* trigonal tin bromide (SnBr2) in P-3m1, same cell size and shape as NiBr2: rev-vdW-DF2 mean nearest-neighbour (NN) spacing 2.824 Å, average distance from the Sn site to its 6 nearest neighbors 2.824 Å
* tetragonal gold thallium selenide (AuTlSe2) in I-4m2, (001)-plane biaxial strain: +1%, cell clamped out of plane: r2SCAN mean nearest-neighbour (NN) spacing 2.729 Å, shortest Se nearest-neighbour distance 2.524 Å, distance from selenium to the furthest atom in its first coordination sphere 2.524 Å
* monoclinic In5Ga3P3Sb5 in Pm, (100)-plane biaxial strain: +2.4%, cell clamped out of plane: r2SCAN mean nearest-neighbour (NN) spacing 2.616 Å, shortest In nearest-neighbour distance 2.624 Å, distance from indium to the furthest atom in its first coordination sphere 2.872 Å
* trigonal SbB5N6 in P3m1, same cell size and shape as AlB5N6: PBE mean nearest-neighbour (NN) spacing 1.539 Å, average distance from the Sb site to its 4 nearest neighbors 2.058 Å
* hexagonal intermetallic Ca3Sr in P6_3/mmc, same cell size and shape as Ba3Sr: PBEsol mean nearest-neighbour (NN) spacing 4.227 Å, average distance from the Ca site to its 12 nearest neighbors 4.316 Å
* monoclinic ScGa2PO7 in Cm, under uniaxial strain of +1.5% in the [010] direction, other dimensions fixed: LDA mean nearest-neighbour (NN) spacing 1.714 Å, shortest P nearest-neighbour distance 1.522 Å, distance from phosphorus to the furthest atom in its first coordination sphere 1.564 Å
* tetragonal intermetallic CoGa3 in P4_2/mnm, under uniaxial strain of +2% in the [100] direction, other dimensions fixed: PBE mean nearest-neighbour (NN) spacing 2.394 Å, shortest Ga nearest-neighbour distance 2.386 Å, distance from gallium to the furthest atom in its first coordination sphere 2.937 Å
* tetragonal intermetallic MnPt in P4/mmm, (001)-plane biaxial strain: +3%, cell clamped out of plane: PBEsol (remark: doubtful: the run may have ended in a false, metastable or unconverged electronic or spin state) mean nearest-neighbour (NN) spacing 2.720 Å, shortest Mn nearest-neighbour distance 2.720 Å, distance from manganese to the furthest atom in its first coordination sphere 2.826 Å
* Na2HgO2 in I4/mmm, +2.4% shear strain between [100] and [001]: PBE mean nearest-neighbour (NN) spacing 2.150 Å, shortest Hg nearest-neighbour distance 2.011 Å, distance from mercury to the furthest atom in its first coordination sphere 2.011 Å
* H2TeO4 in P212121, -2.25% biaxial strain in the (001) plane, other dimensions held: r2SCAN+D3(BJ) mean nearest-neighbour (NN) spacing 1.321 Å, shortest H nearest-neighbour distance 0.986 Å, distance from hydrogen to the furthest atom in its first coordination sphere 1.008 Å
* tetragonal yttrium scandium nitride (YScN2) in P4/mmm, [001]–[110] shear strain: +1.8%: PBE mean nearest-neighbour (NN) spacing 2.361 Å, shortest N nearest-neighbour distance 2.361 Å, distance from nitrogen to the furthest atom in its first coordination sphere 2.368 Å
* trigonal Sn3SiGe4 in P3m1, under uniaxial strain of +3% in the [0001] direction, other dimensions fixed: PBE mean nearest-neighbour (NN) spacing 2.617 Å, shortest Sn nearest-neighbour distance 2.658 Å, distance from tin to the furthest atom in its first coordination sphere 2.800 Å
* SnGeTe2 in R-3m, +1.6% biaxial strain in the (0001) plane, other dimensions held: r2SCAN mean nearest-neighbour (NN) spacing 3.085 Å, shortest Ge nearest-neighbour distance 3.051 Å, distance from germanium to the furthest atom in its first coordination sphere 3.051 Å
* ScB3N4 in Imm2, on the lattice of AlB3N4: PBE+D3(BJ) mean nearest-neighbour (NN) spacing 1.490 Å, average distance from the Sc site to its 3 nearest neighbors 1.756 Å
* chromium chloride (CrCl3), freestanding sheet, strained +3% along both in-plane axes: PBEsol mean nearest-neighbour (NN) spacing 2.343 Å, thickness d from the bottommost to the topmost atom 2.595 Å, shortest Cr nearest-neighbour distance 2.343 Å, distance from chromium to the furthest atom in its first coordination sphere 2.343 Å
* rhombohedral HgCdSTe in R3m, same cell size and shape as HgZnSTe: LDA mean nearest-neighbour (NN) spacing 2.491 Å, first-shell ⟨d⟩ at the Cd site 2.413 Å
* hexagonal lutetium niobium selenide (LuNbSe4) in P-6m2, (0001)-plane biaxial strain: +1%, cell clamped out of plane: PBE+D3(BJ) mean nearest-neighbour (NN) spacing 2.703 Å, shortest Nb nearest-neighbour distance 2.630 Å, distance from niobium to the furthest atom in its first coordination sphere 2.630 Å
* rhombohedral zinc tin oxide (ZnSnO3) in R32, (0001)-plane biaxial strain: +2.4%, cell clamped out of plane: PBE mean nearest-neighbour (NN) spacing 2.087 Å, shortest Zn nearest-neighbour distance 2.090 Å, distance from zinc to the furthest atom in its first coordination sphere 2.090 Å
* Ga2SeS, sheet, +0.5% biaxial strain in its plane: LDA mean nearest-neighbour (NN) spacing 2.373 Å, thickness d from the bottommost to the topmost atom 4.627 Å, shortest Ga nearest-neighbour distance 2.337 Å, distance from gallium to the furthest atom in its first coordination sphere 2.414 Å
* orthorhombic zirconium tin selenide (ZrSnSe4) in Imma, (100)-plane biaxial strain: +2%, cell clamped out of plane: PBE mean nearest-neighbour (NN) spacing 2.733 Å, shortest Se nearest-neighbour distance 2.706 Å, distance from selenium to the furthest atom in its first coordination sphere 2.849 Å
* hexagonal intermetallic AuCuSn2 in P-6m2, (0001)-plane biaxial strain: +1.6%, cell clamped out of plane: PBE mean nearest-neighbour (NN) spacing 2.706 Å, shortest Cu nearest-neighbour distance 2.482 Å, distance from copper to the furthest atom in its first coordination sphere 2.816 Å
* calcium tin oxide (CaSn3O4), freestanding sheet, strained +1% along both in-plane axes: PBE mean nearest-neighbour (NN) spacing 2.197 Å, thickness d from the bottommost to the topmost atom 2.207 Å, shortest O nearest-neighbour distance 2.125 Å, distance from oxygen to the furthest atom in its first coordination sphere 2.346 Å
* orthorhombic tantalum oxide (Ta2O5) in Pmmn, (010)-plane biaxial strain: +2.25%, cell clamped out of plane: PBE mean nearest-neighbour (NN) spacing 1.916 Å, shortest Ta nearest-neighbour distance 1.847 Å, distance from tantalum to the furthest atom in its first coordination sphere 2.219 Å
* W2S3Se, freestanding sheet: PBEsol mean nearest-neighbour (NN) spacing 2.418 Å, thickness d from the bottommost to the topmost atom 3.290 Å, a 3.177 Å, unit-cell edge length b 5.496 Å, average distance from the W site to its 6 nearest neighbors 2.431 Å
* beta-NaAsF6, same cell size and shape as NaPF6: PBEsol mean nearest-neighbour (NN) spacing 1.798 Å, average distance from the As site to its 6 nearest neighbors 1.745 Å
* WNBr, freestanding sheet: PBE mean nearest-neighbour (NN) spacing 2.257 Å, thickness d from the bottommost to the topmost atom 2.824 Å, a 3.203 Å, average distance from the W site to its 3 nearest neighbors 2.003 Å
* tetragonal potassium lanthanum ruthenium oxide (KLaRu2O6) in P4/mmm, [100]–[001] shear strain: +4.5%: PBE mean nearest-neighbour (NN) spacing 2.113 Å, shortest Ru nearest-neighbour distance 1.882 Å, distance from ruthenium to the furthest atom in its first coordination sphere 2.035 Å
* Cu2ScAlO4 in C2/m, on the lattice of Cu2InAlO4: r2SCAN mean nearest-neighbour (NN) spacing 1.904 Å, average distance from the Sc site to its 6 nearest neighbors 2.124 Å
* rhombohedral ZnGaPS in R3m, (0001)-plane biaxial strain: -1.5%, cell clamped out of plane: PBEsol mean nearest-neighbour (NN) spacing 2.311 Å, shortest S nearest-neighbour distance 2.325 Å, distance from sulfur to the furthest atom in its first coordination sphere 2.329 Å
* orthorhombic Li2Ca2SbAs in Pmm2, under uniaxial strain of +2.4% in the [100] direction, other dimensions fixed: PBE mean nearest-neighbour (NN) spacing 2.763 Å, shortest Ca nearest-neighbour distance 3.228 Å, distance from calcium to the furthest atom in its first coordination sphere 3.491 Å
* trigonal barium strontium tin oxide (Ba2SrSn3O9) in P-3m1, same cell size and shape as Ba2SrTi3O9: PBE mean nearest-neighbour (NN) spacing 2.180 Å, average distance from the Sn site to its 3 nearest neighbors 2.015 Å
* titanium tin sulfide (TiSn3S8), freestanding sheet: r2SCAN mean nearest-neighbour (NN) spacing 2.519 Å, thickness d from the bottommost to the topmost atom 2.951 Å, a 3.609 Å, unit-cell edge length b 12.61 Å, average distance from the Ti site to its 6 nearest neighbors 2.470 Å